Within LDA, tetragonal P42/nmc ZrO2 with Ga and V substituting 9.38% and 9.38% of the cations, respectively (zero external stress, random alloy modelled by one Zr26Ga3V3O64 SQS) (remark: the same calculation in r2SCAN+rVV10 missed its lab check; the tetragonal cell is distorted, and is tetragonal only on average; functionals disagree widely) is found to have an average clamped static dielectric constant of 50.9, a lowest eigenvalue of the clamped static dielectric tensor of 20.8, an intermediate principal value of the clamped static dielectric tensor of 38.5 and a largest principal static εr at constant strain of 93.6.
Within r²SCAN on r²SCAN+rVV10 geometries, one H2 molecule in LaAlO3 (amorphous) (guest in the most stable position of one cell, its centre 2.34 Å from the nearest atom of the empty glass, nearest guest–host pair H–O at 2.10 Å) (remark: not checked against measurements; a learned potential made the glass) is found to have a ΔE_sol (free gas → dissolved state, negative if exothermic) of 0.11 eV.
Within r²SCAN, Cd_Ga in GaP (charge -1, atom: Ga with 4 P at 2.32 to 2.37 Å, 3.9 Å from the defect) is found to have a ground-state q_Bader(Ga) of 0.80 e and a defect-induced change in the Bader charge on gallium of 0.00 e.
An O atom (bonded to 2 In and 2 Zn; 3.22 Å from the defect) at an O vacancy with one H 3.8 Å away (charge -1; as H on metal; the missing O was bonded to 1 Ga and 2 Zn; the metals nearest to the vacant site are In at 1.6 Å, In at 1.8 Å, Zn at 1.9 Å, Zn at 3.5 Å and In at 3.6 Å) in amorphous oxide with a metal composition of In:Ga:Zn = 5:1:3 was studied in r²SCAN (remark: such values missed their lab check; a learned potential made the glass; it may ionize in a larger cell; metals trap two of the electrons, and in HSE06 such forms are almost never as stable as charge +1), where its ¹⁷O quadrupolar coupling constant C_Q equals 3.10 MHz and its EFG tensor asymmetry equals 0.54.
the antipolar Pbca phase of ZrO2 with La substituted on 6.25% of the cation sites and 1.56% of the O sites vacant for charge compensation (on a (111) polar-phase template at -2% epitaxial strain, in its own energetically favored orientation, one Zr30La2O63 quasirandom configuration) was studied in HSE06 on r²SCAN+rVV10 geometries (remark: not checked against measurements), where its total energy difference with respect to the Pca2_1 ferroelectric film equals 5.2 meV per formula unit.
Au_Al in AlN (charge -1, spin 1/2, about C3v symmetry, nucleus: N with 4 Al at 1.91 Å, 3.05 Å from the atom with the most spin) was studied in r²SCAN on HSE06 geometries, where its ¹⁴N NQCC equals 0.21 MHz and its N↑ − N↓ in the atom's Voronoi cell equals 0.043 electrons.
Within HSE06, Ca_Ga in monoclinic Ga2O3 (charge 0, spin 1/2, on the Ga site with 6 O at a mean 2.00 Å, about C1 symmetry, nucleus: Ga with 6 O at 1.94 to 2.07 Å, 2.07 Å from the atom with the most spin) is found to have a ⁶⁹Ga quadrupole coupling constant of 15.4 MHz, an asymmetry parameter of the electric-field-gradient (EFG) tensor of 0.70, a N↑ − N↓ in the atom's Voronoi cell of -0.005 electrons, a site-projected net spin of s character (PAW sphere) of -0.003 electrons and a PAW-sphere p spin population of the atom of -0.005 electrons.
Within RPBE//r²SCAN+rVV10, a rearranged form of amorphous SiO2 with free OH, after adsorbing 1.4 HF per nm² (1.45 nm² cell) (remark: a rebuilt layer, which a real surface needn't reach; one patch of a glass that a learned potential made) is found to have a vacuum potential energy step change from the unmodified surface, relative to the deep-slab potential of 0.07 eV.
Within r²SCAN, the Si_Hf–O_i pair in ferroelectric orthorhombic HfO2 (charge +1, C1 symmetry, local vibrational mode: the only one, mainly a stretch of O-O) (remark: its lab check passed, but had no case like this) is found to have a harmonic ¹⁶O → ¹⁸O isotope shift for the defect O atom of -30.8 cm^-1 and a harmonic mode shift Δν upon ¹⁸O labeling of one ¹⁶O site 1.34 Å away from the defect O of -29.2 cm^-1.
An O atom (of a hydroxyl; neighbours Zn at 2.03 Å (which has 4 O), In at 2.23 Å (5 O), In at 2.24 Å (6 O); H at 0.969 Å; 0.97 Å from the defect) at interstitial H (charge +1; as a hydroxyl; nearest metals Zn at 2.3 Å, In at 2.4 Å, In at 2.6 Å, In at 2.7 Å and In at 3.5 Å) in amorphous oxide with a metal composition of In:Ga:Zn = 3:2:1 was studied in r²SCAN ΔSCF (remark: a learned potential made the glass; without the cell's charged background, about 0.2 eV higher per unit of positive charge), where its O 1s core-level binding energy shift relative to the O average in the defect-free film equals 1.56 eV.
The band of the antisymmetric N-C stretch of CH3 bonded to N (mixed with the rock of CH3 bonded to N; the higher in wavenumber of 2 such; one mode per cell) at the reacting site after the step SiMe3(NMe2) → SiMe3* + NMe2* on bare Cu(111) surface (in-plane cell area of 0.9 nm²) was studied in PBEsol (remark: the product may have lower forms), where its average interatomic distance in the bonds that stretch equals 1.459 Å.
An O atom (of a hydroxyl; neighbours Ga at 1.85 Å (which has 4 O), In at 2.35 Å (6 O), In at 2.49 Å (6 O); H at 1.013 Å; 1.01 Å from the defect) at interstitial H (charge +1; as a hydroxyl; nearest metals Ga at 2.4 Å, In at 2.8 Å, Ga at 2.8 Å, In at 3.0 Å and Ga at 3.1 Å) in In-Ga-O in the amorphous phase (In:Ga at. ratio 1:2) (spectral broadening 1 eV, measured ZnO peak used as the energy calibration standard) was studied in r²SCAN with a full core hole (remark: such values missed their lab check; a learned potential made the glass), where its X-ray absorption peak energy Ep (O K edge, 5th of 5 peaks) equals 546.4 eV.
Pd_W in W2C (space group P-31m, No. 162) was studied in optB86b-vdW on r²SCAN geometries (remark: not checked against measurements), where its heat of solution of palladium (references: bulk Pd and bulk W) equals 1.15 eV.
Within r²SCAN+rVV10, Ti(NMe2)4 adsorbed on bare bixbyite In2O3(111) (0.56 intact molecules per nm²) (remark: not checked against measurements) is found to have a ΔE_ads (negative means binding) of -2.82 eV.
the reaction Ni(iPr-dad)2* → Ni(iPr-dad)* + iPr-dad* on Ni/Si-terminated NiSi(111) precovered with 7.8 Ni per nm² (1.54 nm² cell, iPr-dad: 1,4-diisopropyl-1,4-diazabutadiene) was studied in rev-vdW-DF2 (remark: DFT didn't follow the whole path), where its breaking Ni-N bond distance at the TS equals 2.69 Å, its modulus of the imaginary harmonic frequency of the transition structure on a rigid slab equals 104 cm^-1, its Bader charge on the adsorbate in the transition state (net) equals -0.55 e and its ZPVE correction to the forward barrier height equals -0.09 eV.
the gas-phase ion-pair formation e⁻ + Ge(OH)(Me-amd) → Ge(Me-amd)⁺ + OH⁻ + e⁻ (Me-amd: N,N'-dimethylacetamidinato) was studied in CCSD(T)//ωB97X-D3(BJ) (remark: not checked against measurements), where its thermochemical threshold Eth(0 K) equals 8.11 eV.
gaseous MoCpH (name: (cyclopentadienyl)hydridomolybdenum) was studied in binary-encounter-Bethe (BEB) theory on G0W0 levels//ωB97X-D3(BJ) (remark: not checked against measurements; a ground state's spin is unsure), where its σ_ion (total, electron impact, 8 eV) equals 0.473 Å², its σ_ion (total, electron impact, 10 eV) equals 1.54 Å², its σ_ion (total, electron impact, 12 eV) equals 3.23 Å², its σ_ion (total, electron impact, 15 eV) equals 5.73 Å², its σ_ion (total, electron impact, 20 eV) equals 9.81 Å² and its σ_ion (total, electron impact, 30 eV) equals 15.2 Å².
Within r²SCAN with a full core hole, an O atom (neighbours Zn at 2.05 Å (which has 5 O), In at 2.13 Å (6 O), In at 2.15 Å (6 O), In at 2.17 Å (6 O)) in In-Zn-O in the amorphous phase (In:Zn at. ratio 2:1) (pristine, quenched model 3, 1 eV broadening, energies calibrated against the measured ZnO peak) (remark: not checked against measurements; a learned potential made the glass) is found to have a cross section at the 1st of 2 maxima in the O K-edge NEXAFS spectrum of 0.87 Mb and a peak absorption cross section at the oxygen K edge (2nd peak out of 2) of 0.82 Mb.
Within PBEsol, a single Al adatom on bare rutile TiO2(110) (adsorbed without reacting with the surface) (remark: the same calculation in r2SCAN+rVV10 missed its lab check; an atom lies within the surface; the intact adatom is only metastable; the program warned about an electronic state; depends on the slab's thickness) is found to have an adatom binding energy Eb, free-atom reference (positive = bound) of 5.20 eV.
The As_N–Li_Ga pair in GaN (most stable geometry for each charge state) was studied in DD-r²SCAN (remark: not checked against measurements), where its minimum eigenvalue of the elastic dipole tensor P(q = -2), electron chemical potential at the VBM (positive for a defect that expands the host) equals 19.9 eV, its intermediate principal double-force moment of the defect (elastic dipole, positive = expansive), charge -2, Fermi level at the top of the valence band equals 19.9 eV and its elastic dipole tensor, max. principal value (q = -2, EF at VBM, > 0 for expansion) equals 22.8 eV.
the reaction Al(CH3CH(CH2)CH3)F* → Al(CH3CH(CH2)CH3)* + F* on Al/Ru-terminated RuAl(110) was studied in rev-vdW-DF2, where its breaking Al-F bond distance at the TS equals 2.77 Å, its modulus of the imaginary harmonic frequency of the transition structure on a rigid slab equals 75 cm^-1, its Bader charge on the adsorbate in the transition state (net) equals 0.23 e and its ZPVE correction to the forward barrier height equals -0.01 eV.
The O_As–V_Ga pair in GaAs (charge -2, C3v symmetry, local vibrational mode: the only one, 2-fold degenerate) was studied in RPBE at r²SCAN's lattice (remark: the cell may be too small), where its harmonic frequency calculated in the 64-atom host supercell with one k-point equals 389 cm^-1.
A triangle-shaped rhodium nanoisland containing 6 atoms on the (111) terrace of Rh (space group Fm-3m, No. 225) (6×6 cell, unreconstructed, 1 ML high in bulk stacking, all edges B steps (triangular microfacets)) was studied in PBEsol, where its work function equals 4.9 eV.
Within r²SCAN ΔSCF on r²SCAN+rVV10 geometries, a C atom (in C6H16HfN2; bonded to 3 H and N; one of 2 alike) of the adsorbed product of the step O-H* + O-Hf(NEtMe)3* → (O)2Hf(NEtMe)2* + HNEtMe (earlier: Hf(NEtMe)4 binds at O-H and loses NEtMe as HNEtMe) on amorphous Ta2O5 surface with OH at an areal density of 4.7 nm⁻² (coverage 0.79 × 10¹⁴ cm⁻²) (remark: not checked against measurements; one small patch, and a learned potential made the glass; the surface is metastable, as it has a lower form; the product may have lower forms) is found to have a C 1s CLS referenced to C bonded to 3 H and N in free Hf(NMeEt)4, average of 4 like atoms of -0.44 eV, a ΔEIS(C 1s) relative to C bonded to 3 H and N in gaseous Hf(NEtMe)4, averaged over 4 such atoms of 0.18 eV and a final-state relaxation contribution to the C 1s BE shift with respect to C bonded to 3 H and N in the gas-phase tetrakis(ethylmethylamido)hafnium molecule, averaged over 4 such atoms of -0.62 eV.